Simulation summary

Ca₄TiN₄ (11̄2) surface [P1̄]; DFT (r2SCAN); surface energy per unit area: 1.21 J m-2
ZnTiN₂ (zinc titanium nitride) [Cc], (010) surface; r2SCAN+rVV10; surface energy per unit area: 1.81 J m-2
Li₈MgNi (001) surface [P4mm]; DFT (r2SCAN); surface energy per unit area: 0.38 J m-2
Sc₃HfSiO₄(AsO₄)₃ (112) surface [P4̄m2]; DFT (r2SCAN); surface energy per unit area: 1.88 J m-2
sperrylite (platinum diarsenide), (210) surface; DFT (r2SCAN) (remark: may be polar); surface energy per unit area: 1.52 J m-2
NiTe₃ (101) surface [P2/m], no spin; r2SCAN+rVV10; surface energy per unit area: 0.38 J m-2
Ti4AgGa7Al4 [Pmmm], (001) surface; DFT (r2SCAN); surface energy per unit area: 1.34 J m-2
BaBeO2 [R-3c], (10-11) surface; DFT (r2SCAN); surface energy per unit area: 0.67 J m-2
Cu₂Mo₄O₁₃ (010) surface [P1̄]; DFT (r2SCAN); surface energy per unit area: 0.25 J m-2
V₂MnB₂ (201) surface [P4/mbm], no spin; DFT (r2SCAN); surface energy per unit area: 3.45 J m-2
OsBeSi (100) surface [Pnma]; DFT (r2SCAN); surface energy per unit area: 1.52 J m-2
ordered Cs₂Mg₀.₇₅Cd₂.₂₅TeS₃ (010) surface [Pc]; r2SCAN+rVV10; surface energy per unit area: 0.49 J m-2
TiPt₂Zn (213) surface [I4/mmm]; DFT (r2SCAN); surface energy per unit area: 1.97 J m-2
Tl₂CuVSe₄ (010) surface [Fddd]; r2SCAN+rVV10; surface energy per unit area: 0.29 J m-2
Sc₂Rh₃Al₉ (010) surface [C2/c]; DFT (r2SCAN); surface energy per unit area: 1.67 J m-2
Lu₂HfSnS₆ (110) surface [Fdd2]; r2SCAN+rVV10; surface energy per unit area: 0.62 J m-2
ScInTeO₆ (112̄1) surface [P321]; DFT (r2SCAN) (remark: may be polar); surface energy per unit area: 1.30 J m-2
Ti2AlC MAX phase [P63/mmc], (10-11) surface; DFT (r2SCAN); surface energy per unit area: 2.26 J m-2
ordered TiSe₁.₅S₁.₅ (101) surface [Pm]; DFT (r2SCAN); surface energy per unit area: 0.09 J m-2
BiTi₆S₁₃Cl (0001) surface [R3]; r2SCAN+rVV10; surface energy per unit area: 0.10 J m-2
Ac2Pd6Si [P4mm], (001) surface; DFT (r2SCAN); surface energy per unit area: 0.98 J m-2
Fe₃Co₈Si₅ (110) surface [Pm3̄m]; DFT (r2SCAN); surface energy per unit area: 2.08 J m-2
Ni₃Ga₂Al₂ (001) surface [I4/mmm], no spin; DFT (r2SCAN); surface energy per unit area: 0.94 J m-2
Co₄P₃S (001) surface [Pm]; r2SCAN+rVV10; surface energy per unit area: 1.04 J m-2
Mn2Ni3Si [P63/mmc], (0001) surface; DFT (r2SCAN); surface energy per unit area: 2.22 J m-2
Mg₂CoGa (0001) surface [P6₃/mmc]; r2SCAN+rVV10; surface energy per unit area: 0.91 J m-2
KTaTeO₆ (001) surface [Imma]; DFT (r2SCAN) (remark: may be polar); surface energy per unit area: 1.26 J m-2
Ti₇Al₁₃ (100) surface [Pmmm]; DFT (r2SCAN); surface energy per unit area: 1.92 J m-2
A15 Nb3Pt [Pm-3n], (111) surface; DFT (r2SCAN); surface energy per unit area: 2.57 J m-2
NaLi₄Mg₄Zn₅BeAl₅Te₂₀ (111) surface [I4̄]; DFT (r2SCAN); surface energy per unit area: 0.44 J m-2
ordered CdTe₀.₂₅Se₀.₇₅ (110) surface [I4̄2m]; DFT (r2SCAN); surface energy per unit area: 0.33 J m-2
ordered BaSrTa₁.₅Nb₀.₅O₇ (001) surface [Cm]; DFT (r2SCAN); surface energy per unit area: 0.68 J m-2